DFT results

Q: What does HSE06 on r²SCAN geometries give for an O atom (bonded to 3 In and 1 Zn; 3.18 Å from the defect) at interstitial H (charge +1; as a hydroxyl; nearest metals Ga at 2.5 Å, Zn at 2.6 Å, Zn at 2.8 Å, In at 2.9 Å and In at 2.9 Å) in amorphous In-Ga-Zn oxide (In:Ga:Zn = 2:3:1) (remark: such values missed their lab check; a learned potential made the glass)?
A: The nuclear quadrupole coupling constant C_Q of ¹⁷O is 1.19 MHz.

Task: estimate the r²SCAN with semicore states result for an O atom (bonded to 3 In and 1 Zn at 1.98 to 2.28 Å) in amorphous InZnO_x (In/Zn = 5/1) (defect-free, quenched sample 5) (remark: such values missed their lab check; a learned potential made the glass).
Answer: nuclear quadrupole coupling constant C_Q of ¹⁷O 1.58 MHz